Simulation summary

Task: estimate the r2SCAN meta-GGA result for tetragonal Ir4MgMn2Zn [P4/mmm, no. 123].
Answer: modulus of rigidity (G) 105 GPa and Young's modulus 270 GPa

Task: estimate the HSE06 hybrid DFT result for LaF3 [P63/m].
Answer: calculated minimum direct band gap 9.83 eV
In the lab, LaF3 (P-3c1) shows a band gap of 10.0 eV (approximate).

Q: What does r2SCAN+rVV10 give for cubic Br6Rb2Ta [Fm-3m, no. 225]?
A: The V/N is 32.0 Å^3/atom.

Task: estimate the r2SCAN meta-GGA result for orthorhombic CsFeNiSb2 [Pmma, no. 51].
Answer: maximum local moment m_max 3.13 μ_B, spontaneous magnetization 0.00 T, abs(P(E_F)) 0.0 % and ferromagnetic stabilization energy relative to the lowest competing magnetic order -215 meV per magnetic atom